CdAlSbTe (R3m) by Boltzmann equation in r2SCAN+rVV10 => share of the lattice thermal conductivity that is tunnelling between modes at 300 K by the Boltzmann equation in r2SCAN 0.47 %, ratio of the best direction's lattice thermal conductivity to the worst's at 300 K by the Boltzmann equation in r2SCAN 1.40, lattice thermal conductivity in its worst direction at 300 K by the Boltzmann equation in r2SCAN 6.47 W/(m K), mean width of the phonons, as a share of their frequency, at 300 K by the Boltzmann equation in r2SCAN 1.01 %, mean lattice thermal conductivity at 300 K by the Boltzmann equation in r2SCAN 8.18 W/(m K)